Calculated properties

Task: estimate the DFT (r2SCAN) result for Si at the Σ5 (310)[001] symmetric tilt grain boundary in bcc W (1.26 solute atoms per nm²) (remark: this method missed its lab check).
Answer: lowest segregation energy E_seg,min with respect to the most stable solute site in bulk W (negative if bound) -1.14 eV